First-principles data

crystal	system	method	remark	result
aqueous [Y(H2PO4)2(H2O)6]⁺	square antiprismatic, singlet, ligand bound by 2 phosphoryl O, protonated at phosphoryl O ×4; ligand, in any protonation state: phosphate	ωB97M-V/SMD//B3LYP-D4 with no outer waters	-	HOMO energy -10.744 eV; LUMO energy (may be a diffuse state) 0.412 eV; continuum solvation energy -488.7 kJ/mol; dipole moment (about the center of mass) 24.18 D
amorphous Ga-Zn oxide (Ga:Zn = 5:1)	Ga atom (bonded to 5 O; 3.70 Å from the defect) at interstitial H (charge -1; as H on metal; nearest metals Zn at 1.7 Å, Ga at 1.7 Å, Zn at 2.5 Å, Ga at 2.9 Å and Ga at 3.1 Å)	DFT-r2SCAN	not checked against measurements; a learned potential made the glass; usually not the lowest form at this charge; without the cell's charged background, about 0.2 eV higher per unit of positive charge; with the core hole its sign may differ	initial-state Ga 1s binding-energy shift (relative to its element's mean in the defect-free film) -0.32 eV; initial-state Ga 1s binding-energy shift (relative to the same atom without the defect) -0.27 eV
monoclinic HfO₂	tungsten–vacancy complex (W_Hf–Vac_O), on O bonded to 3 Hf at 2.08 Å on average, magnetization 1 μB per cell at charge +3 and 2 μB per cell at charge +2	HISS	the spin is unsure; the pair isn't bound at some charges	mass-weighted displacement ΔQ between the charge states (+3/+2) 2.15 amu^½ Å; largest displacement of an atom between the charge states (+3/+2) 0.14 Å
elementary step AlCl₃* → AlCl₂* + Cl* over Al/Ir-terminated IrAl(110) with 3.9 Al adatoms per nm²	A = 1.02 nm²	r²SCAN+rVV10//rev-vdW-DF2	the same calculation in rev-vdW-DF2 missed its lab check on clean surfaces' barriers; the clean surface's value is doubtful	energy of the transition state less that on the clean surface, both relative to the gas 0.54 eV
monoclinic Ga₂O₃	calcium–hafnium complex (Ca_Ga–Hf_Ga), charge +1, spin 1/2, on the Ga site with 6 O at a mean 2.00 Å and the Ga site with 6 O at a mean 2.00 Å, about C1 symmetry, nucleus: Hf with 6 O at 1.96 to 2.16 Å, part of the defect, 5.16 Å from the atom with the most spin	PBEsol on HSE06 geometries	the isotropic part lacks core polarization	isotropic ¹⁷⁷Hf hyperfine coupling a -0.23 MHz; axial ¹⁷⁷Hf hyperfine coupling b (A∥ = a + 2b) -0.01 MHz
amorphous In-Ga-Zn-O (In:Ga:Zn = 1:4:1)	O atom (neighbours Ga at 1.90 Å (which has 4 O), Ga at 1.91 Å (5 O), In at 2.18 Å (5 O)), no defects, quench #5, broadening = 1 eV, energy calibrated to expt. ZnO peak	r²SCAN with half a core hole	such values missed their lab check; a learned potential made the glass	onset of the O K-edge absorption (where the cross-section reaches 0.25 Mb) 532.05 eV; centroid of the O K-edge absorption (over 528 to 548 eV) 538.83 eV; peak energy of the O K-edge absorption (1st of 2 peaks) 534.8 eV; peak energy of the O K-edge absorption (2nd of 2 peaks) 540.5 eV
CoSi₂(111) with an Si-Co-Si surface trilayer, originally bare, with an adsorbed O density of 0.9 atoms nm⁻²	cell area 1.10 nm²	RPBE//r²SCAN+rVV10	-	work function 5.20 eV; change in work function from the unmodified surface 0.15 eV
the reaction CH3OH* → CH3* + OH* on Ru(0001) precovered with 5.9 CH3 per nm²	1.02 nm² cell	harmonic transition-state theory on rev-vdW-DF2	this method missed its lab check on clean surfaces' barriers	log10 of the forward rate constant in s⁻¹ (200 °C) -2.3; log10 of the forward rate constant in s⁻¹ (300 °C) 0.5; log10 of the forward rate constant in s⁻¹ (400 °C) 2.6; log10 of the backward rate constant in s⁻¹ (300 °C, per site at unit coverages) -6.3; log10 of the reaction probability per collision from the gas (300 °C, if the layer doesn't block it) -12.3
Ge(111), with one H on each top Ge atom	reaction Ge-H* + WF6 → Ge-WF5* + HF (ligand exchange on a hydrogen-ended surface), 1.25 nm² cell	r²SCAN+rVV10	-	H-F distance at the transition state (a bond that the reaction forms) 1.17 Å; W-Ge distance at the transition state (a bond that the reaction forms) 3.03 Å; Ge-H distance at the transition state (a bond that the reaction breaks) 1.83 Å; W-F distance at the transition state (a bond that the reaction breaks) 2.12 Å; lower bound on the transition state's imaginary frequency 791 cm-1
perovskite-type BaTiO₃ in which yttrium replaces 4 of the barium atoms and aluminum replaces 4 of the titanium atoms in 8 formula units	one SQS supercell relaxed to zero stress, P1 symmetry, pseudocubic a ≤ b ≤ c	DFT-PBEsol	not checked against measurements	lattice constant a 3.828 Å; lattice constant b 3.840 Å; lattice constant c 3.898 Å; volume per formula unit 57.30 Å³
interstitial hydrogen in amorphous indium gallium tin oxide (In:Ga:Sn = 4:1:1)	structure 6, 155 atoms per cell	HISS + transition-state theory with r²SCAN prefactors	a learned potential made the glass; the activation energy is too high, to judge by measurements on In-Ga-Zn oxides	log10 of the defect's diffusivity in cm²/s (charge +1, at 100 °C) -22.8; log10 of the defect's diffusivity in cm²/s (charge +1, at 200 °C) -18.3; log10 of the defect's diffusivity in cm²/s (charge +1, at 300 °C) -15.3; log10 of the defect's diffusivity in cm²/s (charge +1, at 400 °C) -13.1
HfO₂ (Pbcn, SG 60) with cerium at 12.5% of cation sites	film constrained in plane to the (111) net of the polar phase, biaxially strained by +2%, own lowest-energy orientation, alloy modeled by one Hf₂₈Ce₄O₆₄ SQS	r²SCAN+rVV10	-	effective coordination number of Ce 6.3; mean bond length of Ce 2.277 Å; effective coordination number of Hf 5.9; mean bond length of Hf 2.098 Å; effective coordination number of O 2.9; mean bond length of O 2.113 Å